Calculated properties

RuTi (Pm-3m), Cr on Ru's site by PBEsol on r2SCAN geometries (remark: not checked against measurements) → solution energy (against bulk Cr and bulk Ru) 1.10 eV
HfO2 (Pca21), C on O's site next to N on O's site, charge +1, at a 4-fold site of O, C1 symmetry, atom: the defect's C, with 1 N, 4 Hf and 2 O as neighbours by r²SCAN → on-site force constant (stiffest axis, with all other atoms held) 45.8 eV/Å², on-site force constant (middle axis, with all other atoms held) 21.7 eV/Å², on-site force constant (softest axis, with all other atoms held) 6.71 eV/Å²
2H-MoS2 (space group P63/mmc) with Nb replacing 3.12% of the Mo atoms (5.8×10²⁰ cm⁻³), layered bulk, periodic dopants (q = 0), undoped r2SCAN+rVV10 cell, w/o SOC by LAK on r2SCAN+rVV10 geometries (remark: not checked against measurements) → shift of the valence band edge on doping (aligned at the host's cores) 0.063 eV, spectral weight kept by the valence band edge 97 %, share of the valence band edge on Nb 2.4 %, shift of the conduction band edge on doping (aligned at the host's cores) 0.026 eV, spectral weight kept by the conduction band edge 97 %, share of the conduction band edge on Nb 0.4 %
the gas-phase ligand exchange SiH2ClCH3 + SiH4 → SiH3Cl + SiH3CH3 by PW6B95-D3(BJ)//ωB97X-D3(BJ) (remark: not checked against measurements) → reaction enthalpy at 298 K 11.2 kJ/mol
Ga-Zn-O in the amorphous phase (Ga:Zn at. ratio 2:1), O atom (neighbours Ga at 1.79 Å (which has 4 O), Ga at 1.82 Å (4 O), Zn at 2.10 Å (5 O); 3.01 Å from the defect) at an O vacancy (charge +2; the missing O was bonded to 3 Ga; nearest metals Ga at 2.0 Å, Ga at 2.5 Å, Ga at 3.1 Å, Ga at 3.5 Å and Ga at 3.5 Å), broadening width 1 eV, energies corrected to reproduce the experimental peak in ZnO by r2SCAN with half a core hole (remark: not checked against measurements; a learned potential made the glass) → peak cross-section of the O K-edge absorption (1st of 3 peaks) 1.04 Mb, peak cross-section of the O K-edge absorption (2nd of 3 peaks) 1.20 Mb, peak cross-section of the O K-edge absorption (3rd of 3 peaks) 0.41 Mb
thermal ALD of TiSi2 on Si-terminated C49-TiSi2(021) (axes a < c < b) from Ti(CH3)2Cp2, then SiH3CH3, doses: 10 Pa for 2 s then 100 Pa for 10 s, with 5 s purges by a mean-field microkinetic model on rev-vdW-DF2 (worse than guessing on published processes) (remark: this model missed its lab check; the model has no sink for the precursor's carbon, so any that stays limits growth; no growth of TiSi2, with solid C favoured; that may be false, as this functional puts deposition too far uphill) → net Si growth per cycle (100 °C) 0.00 atoms/nm², net Ti growth per cycle (100 °C) 0.00 atoms/nm², net Si growth per cycle (300 °C) 0.00 atoms/nm², net Ti growth per cycle (300 °C) 0.00 atoms/nm²
rutile SnO2 (P42/mnm), N migration by the interstitial mechanism, path: the lowest for long-range travel along one line, charge +1 by HSE06 (remark: a change of spin could lower the barrier; a rival form or path lies close; not checked against measurements) → migration volume (positive if pressure raises the barrier) -3.2 Å³
polar orthorhombic (Pca21) Hf0.5Zr0.5O2 with Ba on 3.12% of the cation sites and compensating vacancies on 1.56% of the O sites, (111) film at 0% biaxial strain, one quasi-random Zr16Hf15BaO63 cell, uniform polarization reversal with the polar and spacer layers swapping roles by PBEsol (remark: not checked against measurements) → switching barrier 62.6 meV per formula unit, energy of the reversed state relative to the start, with the dopants left in place 26.9 meV per formula unit, spontaneous polarization (half the charge switched along c) 49.6 μC/cm²
In-Ga-O in the amorphous phase (In:Ga at. ratio 1:5), Ga atom (bonded to 4 O at 1.80 to 1.94 Å) (the higher in coupling of 2 such), pristine, quenched model 5 by LAK on r2SCAN geometries (remark: such values missed their lab check; a learned potential made the glass) → quadrupole coupling C_Q of ⁷¹Ga 22.8 MHz
clean cubic TaN(100) in a distorted geometry, N atom (bonded to 2 C and Sn; N-C 1.45 Å, N-Sn 2.07 Å) of intact adsorbed Sn(NMe2)4, surface coverage 0.65 nm⁻² by RPBE ΔSCF on r2SCAN+rVV10 geometries (remark: its lab check passed, but had no case like this; the thin slab distorts; the surface is metastable, as it has a lower form; the slab is probably too thin, so it may be 0.4 eV off; at best metastable, as a reacted form is lower; the hole is probably overscreened in this small cell; a charge-transfer final state, so the main line may lie higher) → core-level N 1s binding energy (from the Fermi level, calibrated to one measured line) 398.78 eV, core-level N 1s binding-energy shift (relative to the substrate's own line) 0.33 eV
Ga-Zn-O in the amorphous phase (Ga:Zn at. ratio 1:2), Ga atom (bonded to 4 O; 2.99 Å from the defect) at an O vacancy (charge +2; the missing O was bonded to 3 Zn; nearest metals Zn at 1.8 Å, Zn at 1.9 Å, Ga at 3.0 Å, Ga at 3.1 Å and Ga at 3.2 Å) by HSE06 on r2SCAN geometries (remark: such values missed their lab check; a learned potential made the glass; includes a lasting rearrangement of the glass) → quadrupole coupling C_Q of ⁷¹Ga 27.0 MHz
AlH3(N(CH3)3) adsorbed on Mo(110) precovered with 5.3 I per nm², 1.12 nm² cell by optB88-vdW//rev-vdW-DF2 (remark: the same calculation in rev-vdW-DF2 missed its lab check on clean surfaces; it may split as it lands) → adsorption energy (negative if bound) -2.40 eV